DFT results

| formula | case | method | remark | log10 of the forward rate constant in s⁻¹ (200 °C) | log10 of the forward rate constant in s⁻¹ (300 °C) | log10 of the forward rate constant in s⁻¹ (400 °C) | log10 of the backward rate constant in s⁻¹ (300 °C, per site at unit coverages) | log10 of the reaction probability per collision from the gas (300 °C) |
|---|---|---|---|---|---|---|---|---|
| cod* -> cyclo[CCH2CH2CHCHCH2CH2CH]* + H* on rhodium (100) | cod: 1,5-cyclooctadiene | harmonic transition-state theory on rev-vdW-DF2 | this method missed its lab check on barriers | 10.5 | 10.9 | 11.1 | 6.5 | 0.0 |